First-principles data

r2SCAN+D4+SOC gives a nanosheet of AlAsSiS (P3m1) (2 layers) (remark: doubtful) an ionization energy of 5.92 eV.
DFT-PBEsol predicts that the (11-20) surface of FrLuSe2 (R-3m) (10.3 Å film) has an ionization energy of 3.95 eV.
DFT-r2SCAN predicts that a (010)-oriented surface of Rb4NiO4 (C2/m) (12.7 Å film) has an ionization energy of 3.28 eV.
vdW-DF gives a (001)-oriented slab of In2HfO5 (about 11 Å thick (on the ordered crystal's own axes), with Ga for the outermost In) an ionization energy of 7.00 eV.
DFT-PBEsol predicts that a (110)-oriented surface of cubic double perovskite Cs2KInCl6 (15.4 Å film) has an ionization energy of 6.56 eV.
HSE06+D3(BJ) predicts that a sheet of ZrSn4S10 (C2/m) (2 layers) has an ionization energy of 7.30 eV.
DFT (LDA) gives a (100)-oriented surface of RbLiO (Pnma) (9.7 Å film) an ionization energy of 2.75 eV.
DFT-HSE06 predicts that a (110)-oriented surface of Mg2GeO4 (Pbam) (8.9 Å film) has an ionization energy of 6.00 eV.
r2SCAN+rVV10 predicts that a (100)-oriented surface of RaSr2F6 (I4/mmm) (6.3 Å film) has an ionization energy of 6.48 eV.
rVV10 predicts that a nanosheet of Hf2SnS5Se (Cm) (1 layer) (remark: doubtful) has an ionization energy of 6.40 eV.
r2SCAN+D3(BJ)-ATM gives a nanosheet of Li2HfCl6 (R-3) (3 layers) an ionization energy of 8.46 eV.
DFT-r2SCAN gives a (010)-oriented surface of In3AlN2As2 (Cm) (7.3 Å film) an ionization energy of 4.92 eV.